The F(C)–Ge(Si) complex in 4H-silicon carbide (4H polytype, charge 0, spin 1/2, on the hexagonal site of Si and the quasi-cubic site of C, about C1 symmetry, nucleus: Si with 3 C at 1.83 to 1.85 Å and 1 Si at 2.65 Å, with the most spin) was studied in r²SCAN on HSE06 geometries (remark: the isotropic part lacks core polarization), where its ²⁹Si Fermi contact term equals -148 MHz and its ²⁹Si anisotropic hyperfine parameter b (with A∥ = a + 2b) equals -52.7 MHz.
The Au(Si)–In(Si) complex in silicon (charge 0, spin 1, about C3v symmetry, nucleus: Si with 4 Si at 2.35 to 2.36 Å, 5.72 Å from the atom with the most spin, mean of 3 alike) was studied in PBEsol on HSE06 geometries (remark: the ground state is unsure; the isotropic part lacks core polarization), where its ²⁹Si Fermi contact term equals -5.15 MHz and its ²⁹Si anisotropic hyperfine parameter b (with A∥ = a + 2b) equals -1.38 MHz.